Computed values

Compound	Symmetry	System	Functional	Shortest distance between the two Mn atoms [Å]
Mg11MnB4N12	Amm2	far pair	DFT-HSE06	4.366